Within rMS-RPBEl, the point defect Na_Sr (20-fold site) in Sr3Pd7In2 in R-3m, #166 (1 in 12) (remark: doubtful: it includes the strain energy of another functional's geometry) is found to have a substitution energy of 0.76 eV. Within r2SCAN, In substituting for Sn in KSn2I5 in Fmmm (1 in 8) is found to have a substitution energy of 0.39 eV. Within r2SCAN+D3(BJ)-ATM, the point defect P_Se in Ga2SeTe2 in Cc, #9 (1 in 6) is found to have a substitution energy of 1.75 eV. The point defect Se_S in 2H-WS2 (1 in 16) was studied in rev-vdW-DF2 (remark: doubtful: it includes the strain energy of another functional's geometry), where its substitution energy equals 0.65 eV.